Crystal	Functional	Remark	Result
O/Ni(111) after exposure to 3 L of O2 at 300 K	the mean of r2SCAN and BEEF-vdW	a bulk oxide is more stable	adsorption energy of the last O atoms -1.80 eV; mean O adsorption energy -2.29 eV
Rh Σ11(332) GB (configuration 2, 4× supercell) with interstitial S at site 1	PET-MAD (a learned potential)	-	segregation energy per defect -2.46 eV; excess volume 0.311 Å
O/Pd/Pd/Pt(111)	r2SCAN (VASP)	-	O adsorption energy at 1/4 ML -1.44 eV
(10-13) Ru GB with C solute in interstitial void 1	r2SCAN (our DFT code, on a learned potential's structure)	-	specific resistance 0.387 fΩ m²